Crystal  Symmetry  System  Functional  Remark  Result
cubic BAs  F-43m  Mn_B, net spin 3 μB at charge +1 and 4 μB at charge 0  DD-r2SCAN  may be a broken-symmetry spin state; such values missed their lab check  emission width at 0 K (electron capture at charge +1) 0.10 eV
monoclinic HfO2  -  (F_O + Ti_Hf) complex, on the O site with 3 Hf neighbours at a mean 2.08 Å, net spin 0 μB at charge +1 and 1 μB at charge 0, in a metastable form at charge 0  DFT-HSE06  such values missed their lab check  emission width at 0 K (electron capture at charge +1) 0.59 eV
c-Si  -  complex of a substitutional Au impurity and interstitial vanadium, net spin 2 μB at charge 0 and 3 μB at charge -1  HISS  such values missed their lab check  emission width at 0 K (electron capture at charge 0) 0.12 eV; emission width at 0 K (hole capture at charge -1) 0.12 eV
α-Al2O3  -  As_O, net spin 0 μB at charge +3 and 1 μB at charge +2, in a metastable form at charge +3  DD-r2SCAN  it has rearranged away from the named sites; one charge is never the lowest (negative U); such values missed their lab check  emission width at 0 K (electron capture at charge +3) 0.77 eV; emission width at 0 K (hole capture at charge +2) 0.65 eV
tetragonal rutile SnO2  -  Cd_Sn, net spin 1 μB at charge -1 and 0 μB at charge -2  HISS  such values missed their lab check  emission width at 0 K (electron capture at charge -1) 0.54 eV
monoclinic ZrO2  -  C_O, on the O site with 3 Zr neighbours at a mean 2.09 Å, net spin 2 μB at charge +2 and 1 μB at charge +1, in a metastable form at charge +2  HISS  one charge is never the lowest (negative U); such values missed their lab check  emission width at 0 K (electron capture at charge +2) 0.53 eV
alpha-quartz SiO2  P3_221  (As_Si + C_O) complex, net spin 1 μB at charge +2 and 0 μB at charge +1  HISS  it has rearranged away from the named sites; the same atoms are lower as another defect; such values missed their lab check  emission width at 0 K (electron capture at charge +2) 0.70 eV
ZnGaInO4  P2/m  (W_In + v_Zn) complex, with its cations ordered, on the In site with 6 O neighbours at a mean 2.19 Å, net spin 0 μB at charge +1 and 1 μB at charge 0  DFT-HSE06  such values missed their lab check  emission width at 0 K (hole capture at charge 0) 0.47 eV
ZrHfO4  Pc  Ag_Hf, net spin 1 μB at charge 0 and 0 μB at charge -1  DFT-HSE06  such values missed their lab check  emission width at 0 K (electron capture at charge 0) 0.64 eV
anatase TiO2  I41/amd  Fe on Ti's site, net spin 4 μB at charge +2 and 3 μB at charge +1  DD-r2SCAN  the same atoms are lower as another defect; the spin is unsure; such values missed their lab check  emission width at 0 K (electron capture at charge +2) 0.59 eV
zinc-blende GaP  -  Pt_Ga, net spin 2 μB at charge +1 and 3 μB at charge 0  DFT-r2SCAN  the spin is unsure; such values missed their lab check  emission width at 0 K (electron capture at charge +1) 0.12 eV
4H-SiC  -  (Ge_Si + v_C) complex, on the hexagonal site of Si and the quasi-cubic site of C, net spin 0 μB at charge +2 and 1 μB at charge +1  HISS  such values missed their lab check  emission width at 0 K (hole capture at charge +1) 0.43 eV
cubic diamond (C)  -  Re_C, net spin 2 μB at charge +1 and 1 μB at charge 0  DFT-r2SCAN  such values missed their lab check  emission width at 0 K (electron capture at charge +1) 0.14 eV; emission width at 0 K (hole capture at charge 0) 0.14 eV